| Compound | Space group | System | Theory | ΔE$_f$ [eV] |
|---|---|---|---|---|
| trigonal Cd$_3$Hg$_3$S$_4$Te$_2$ | No. 156 | point defect V$_{Hg}$ (q = 0) (site 3 of 3), 48-atom supercell, referenced to the pure elements | MACE-MPA-0 (machine-learned potential) | 0.64 |